DFT results

With r2SCAN + spin-orbit coupling, we obtain for In2MoO6 (space group P42/mnm) (remark: The undoped crystal's own electrons and holes change the coefficient by 10 μV/K or more up to 10¹⁸ per cm³ at 900 K, and the second set's often at heavier doping and lower temperature too. Those values hang on the gap, and on giving electrons and holes the same relaxation time. r2SCAN usually makes a gap too narrow. HSE06 gives these bands a gap of 2.32 eV) an undoped electrical conductivity over relaxation time along the a axis at 600 K of 9e-06 ×10¹⁸ per Ω m s and an intrinsic σ/τ along c at 600 K of 1.9e-05 ×10¹⁸ per Ω m s. With r2SCAN + spin-orbit coupling, we obtain for Sc2S3 (space group C2/c) a 600 K conductivity-to-relaxation-time ratio (undoped) of 1.2e-05 ×10¹⁸ per Ω m s. Calculations on ZrSe2 (space group P63mc) with r2SCAN + spin-orbit coupling (remark: The undoped crystal's own electrons and holes change the coefficient by 10 μV/K or more up to 10¹⁸ per cm³ at 600 K and up to 10¹⁹ at 900 K, and the second set's often at heavier doping and lower temperature too. Those values hang on the gap, and on giving electrons and holes the same relaxation time. r2SCAN usually makes a gap too narrow. HSE06 gives these bands a gap of 0.92 eV) yield an undoped electrical conductivity over relaxation time along the a axis at 300 K of 5.6e-05 ×10¹⁸ per Ω m s and an intrinsic σ/τ along c at 300 K of 1.6e-05 ×10¹⁸ per Ω m s. With r2SCAN + spin-orbit coupling, we obtain for Ba2OTe (space group P4/nmm) an undoped electrical conductivity over relaxation time along the a axis at 900 K of 3.8e-05 ×10¹⁸ per Ω m s and an intrinsic σ/τ along c at 900 K of 1.9e-05 ×10¹⁸ per Ω m s. With HSE06 + spin-orbit coupling, we obtain for Rh<sub>2</sub>WO<sub>6</sub> (space group P4<sub>2</sub>/mnm) an undoped electrical conductivity over relaxation time along the a axis at 600 K of 8.4e-05 ×10¹⁸ per Ω m s and an intrinsic σ/τ along c at 600 K of 8.6e-05 ×10¹⁸ per Ω m s. With HSE06 + spin-orbit coupling, we obtain for palladium dioxide (space group Pnnm) an undoped electrical conductivity over relaxation time along the a axis at 600 K of 1.2e-05 ×10¹⁸ per Ω m s, an undoped electrical conductivity over relaxation time along the a axis at 900 K of 0.0029 ×10¹⁸ per Ω m s, an undoped electrical conductivity over relaxation time along the b axis at 600 K of 2.2e-05 ×10¹⁸ per Ω m s, an undoped electrical conductivity over relaxation time along the b axis at 900 K of 0.0047 ×10¹⁸ per Ω m s, an intrinsic σ/τ along c at 600 K of 1.1e-05 ×10¹⁸ per Ω m s and an intrinsic σ/τ along c at 900 K of 0.0025 ×10¹⁸ per Ω m s. Calculations on Cu<sub>3</sub>VTeS<sub>3</sub> (space group R3m) with HSE06 + spin-orbit coupling yield an undoped electrical conductivity over relaxation time along the a axis at 900 K of 0.00074 ×10¹⁸ per Ω m s and an intrinsic σ/τ along c at 900 K of 0.00078 ×10¹⁸ per Ω m s. With HSE06 + spin-orbit coupling, we obtain for BaCuScSe<sub>3</sub> (space group Cmcm) an undoped electrical conductivity over relaxation time along the a axis at 600 K of 9.1e-06 ×10¹⁸ per Ω m s, an undoped electrical conductivity over relaxation time along the b axis at 600 K of 3.2e-06 ×10¹⁸ per Ω m s and an intrinsic σ/τ along c at 600 K of 4.3e-06 ×10¹⁸ per Ω m s. Calculations on RuFeTe4 (space group P2/m) with HSE06 + spin-orbit coupling yield an intrinsic σ/τ along the most conductive axis at 600 K of 0.0011 ×10¹⁸ per Ω m s, an intrinsic σ/τ along the most conductive axis at 900 K of 0.044 ×10¹⁸ per Ω m s, a second-highest principal conductivity over scattering time at 600 K without doping of 0.00070 ×10¹⁸ per Ω m s, a second-highest principal conductivity over scattering time at 900 K without doping of 0.031 ×10¹⁸ per Ω m s, a smallest eigenvalue of the σ/τ tensor at zero doping and 600 K of 0.00054 ×10¹⁸ per Ω m s and a smallest eigenvalue of the σ/τ tensor at zero doping and 900 K of 0.023 ×10¹⁸ per Ω m s. Calculations on BaHgS<sub>2</sub> (space group Pmc2<sub>1</sub>) with HSE06 + spin-orbit coupling yield a 900 K conductivity-to-relaxation-time ratio (undoped) of 3.1e-05 ×10¹⁸ per Ω m s. With HSE06 + spin-orbit coupling, we obtain for hafnium nitride iodide (space group R-3m) an undoped electrical conductivity over relaxation time along the a axis at 600 K of 3.6e-05 ×10¹⁸ per Ω m s and an intrinsic σ/τ along c at 600 K of 3.2e-06 ×10¹⁸ per Ω m s. Calculations on silver(I) arsenate (space group C2/c) with HSE06 + spin-orbit coupling yield an intrinsic σ/τ along the most conductive axis at 600 K of 4.3e-05 ×10¹⁸ per Ω m s, a second-highest principal conductivity over scattering time at 600 K without doping of 2.7e-05 ×10¹⁸ per Ω m s and a smallest eigenvalue of the σ/τ tensor at zero doping and 600 K of 1.8e-05 ×10¹⁸ per Ω m s. With HSE06 + spin-orbit coupling, we obtain for SrLaAgTe<sub>2</sub>S (space group Cmcm) an undoped electrical conductivity over relaxation time along the a axis at 600 K of 1.1e-05 ×10¹⁸ per Ω m s, an undoped electrical conductivity over relaxation time along the b axis at 600 K of 6.2e-06 ×10¹⁸ per Ω m s and an intrinsic σ/τ along c at 600 K of 2.9e-06 ×10¹⁸ per Ω m s. Calculations on MoCr2Si6 (space group C222) with HSE06 + spin-orbit coupling yield an undoped electrical conductivity over relaxation time along the a axis at 600 K of 0.00020 ×10¹⁸ per Ω m s, an undoped electrical conductivity over relaxation time along the a axis at 900 K of 0.013 ×10¹⁸ per Ω m s, an undoped electrical conductivity over relaxation time along the b axis at 600 K of 0.00017 ×10¹⁸ per Ω m s, an undoped electrical conductivity over relaxation time along the b axis at 900 K of 0.011 ×10¹⁸ per Ω m s, an intrinsic σ/τ along c at 600 K of 0.00018 ×10¹⁸ per Ω m s and an intrinsic σ/τ along c at 900 K of 0.014 ×10¹⁸ per Ω m s. Calculations on MgNb<sub>2</sub>O<sub>4</sub> (space group Pbcm) with HSE06 + spin-orbit coupling yield a 900 K conductivity-to-relaxation-time ratio (undoped) of 3e-05 ×10¹⁸ per Ω m s. With HSE06 + spin-orbit coupling, we obtain for Ba2Sr2Bi2S (space group I4/mmm) a 300 K conductivity-to-relaxation-time ratio (undoped) of 1.3e-05 ×10¹⁸ per Ω m s, a 600 K conductivity-to-relaxation-time ratio (undoped) of 0.012 ×10¹⁸ per Ω m s and a 900 K conductivity-to-relaxation-time ratio (undoped) of 0.14 ×10¹⁸ per Ω m s. Calculations on Pb<sub>9</sub>TiO<sub>11</sub> (space group P4) with r2SCAN + spin-orbit coupling yield a 900 K conductivity-to-relaxation-time ratio (undoped) of 5.9e-05 ×10¹⁸ per Ω m s. With r2SCAN + spin-orbit coupling, we obtain for ordered Hg<sub>0.25</sub>Cd<sub>0.75</sub>S (space group Pmn2<sub>1</sub>) a 600 K conductivity-to-relaxation-time ratio (undoped) of 6.1e-05 ×10¹⁸ per Ω m s. Calculations on ordered Mg<sub>0.2</sub>Cd<sub>0.8</sub>Te (space group I-4m2) with r2SCAN + spin-orbit coupling yield an undoped electrical conductivity over relaxation time along the a axis at 600 K of 1.7e-05 ×10¹⁸ per Ω m s and an intrinsic σ/τ along c at 600 K of 1.6e-05 ×10¹⁸ per Ω m s. With HSE06 + spin-orbit coupling, we obtain for In2O3 (space group Pnma) a 900 K conductivity-to-relaxation-time ratio (undoped) of 0.00046 ×10¹⁸ per Ω m s. Calculations on MgP<sub>2</sub> (space group Cmce) with HSE06 + spin-orbit coupling yield an undoped electrical conductivity over relaxation time along the a axis at 600 K of 8.8e-06 ×10¹⁸ per Ω m s, an undoped electrical conductivity over relaxation time along the b axis at 600 K of 1.3e-05 ×10¹⁸ per Ω m s and an intrinsic σ/τ along c at 600 K of 7.9e-06 ×10¹⁸ per Ω m s. With HSE06 + spin-orbit coupling, we obtain for Ba<sub>3</sub>Si<sub>2</sub>As<sub>4</sub> (space group C2/c) a 600 K conductivity-to-relaxation-time ratio (undoped) of 2.6e-05 ×10¹⁸ per Ω m s. With r2SCAN + spin-orbit coupling, we obtain for Hf<sub>2</sub>TiS<sub>6</sub> (space group C2/m) (remark: The undoped crystal's own electrons and holes change the coefficient by 10 μV/K or more up to 10¹⁸ per cm³ at 600 K and up to 10¹⁹ at 900 K, and the second set's often at heavier doping and lower temperature too. Those values hang on the gap, and on giving electrons and holes the same relaxation time. r2SCAN usually makes a gap too narrow. HSE06 gives these bands a gap of 1.28 eV) an intrinsic σ/τ along the most conductive axis at 300 K of 1.1e-05 ×10¹⁸ per Ω m s, a second-highest principal conductivity over scattering time at 300 K without doping of 1.1e-05 ×10¹⁸ per Ω m s and a smallest eigenvalue of the σ/τ tensor at zero doping and 300 K of 2e-06 ×10¹⁸ per Ω m s. With HSE06 + spin-orbit coupling, we obtain for α-germanium telluride (space group R3m) a 300 K conductivity-to-relaxation-time ratio (undoped) of 3.6e-05 ×10¹⁸ per Ω m s, a 600 K conductivity-to-relaxation-time ratio (undoped) of 0.035 ×10¹⁸ per Ω m s and a 900 K conductivity-to-relaxation-time ratio (undoped) of 0.51 ×10¹⁸ per Ω m s.